Computed values

Task: estimate the RPBE result for B substituting for Si at the (131) twin boundary in C54 TiSi2 (coverage of 1.37 solute atoms per nm², with c the longest axis and a the shortest) (remark: not checked against measurements).
Answer: ΔE_seg, most stable site, referenced to the like site in bulk TiSi2 (negative for binding) -0.92 eV